Calculated properties

Crystal & Space group & Case & Theory & Remark & Result \\
\hline
Zr$_2$ZnAl & - & (010) surface slab, about 8 Å thick (on the ordered crystal's own axes) & DFT-r2SCAN & - & density of states within about 0.2 eV of the Fermi level 1.015 states/eV per atom \\
Cd$_2$Zn$_2$SeTe$_3$ & P$\bar{4}$m2 & Bi$_{Te}$ defect (next to 4 Cd), 1 in 12 & sX-LDA & - & calculated gap between filled and empty levels 0.000 eV; largest spin moment on one atom 0.347 μB \\
Ti$_2$MoMn$_3$ (110) surface & P4/mmm & 8.3 Å film & DFT-PBEsol & - & work function 4.69 eV \\
Pb$_5$Se$_4$Te (100) surface & I4/mmm & 8.7 Å film & DFT-r2SCAN & - & surface energy 0.27 J/m2 \\
Hf$_2$MoFe$_3$ & R$\bar{3}$m & neutral Mo$_{Fe}$ defect, 24-atom cell, from the pure elements & PET-OMat-S (machine-learned potential) & not the ground state & defect formation energy 0.55 eV \\
Cs$_4$Rb$_2$SbBi & P$\bar{6}$m2 & Sr$_{Cs}$ defect (next to 1 Bi, 4 Cs, 3 Rb and 3 Sb), 1 in 16 & DFT-PBEsol & - & density of states within about 0.4 eV of the Fermi level 0.242 states/eV per atom \\
Ca2Hf2Ge2O9Cl & P1 & middle pair & r2SCAN+D3(BJ)+SOC & doubtful: it includes the strain energy of another functional's geometry & interaction energy of the pair (negative for attraction) -2.982 eV \\
CrAlSe3 & P21/m & sheet, 1 layer & r2SCAN+rVV10 & - & electron affinity 4.77 eV \\
Sr$_2$TiO$_3$F$_2$ (100) surface & P4/nmm & 7.5 Å film & BEEF-vdW & - & ionization energy 5.93 eV \\
ZnO & F-43m & Pt substituting for Zn, 1 in 16 & DFT-PBEsol & - & substitution energy 5.52 eV \\
IrF4 & Fdd2 & - & DFT-r2SCAN & - & net moment 0.20 μB/atom \\
HfNb$_2$B$_4$ & Immm & C$_{B}$ defect (9-fold site), 1 in 20 & DFT-PBEsol & - & density of states within about 0.4 eV of the Fermi level 0.200 states/eV per atom \\